Computed values

Compound	Symmetry	Functional	Density of states at the Fermi energy [per eV per atom]
CaRhIrSn₂	P4/nmm	r2SCAN meta-GGA	0.44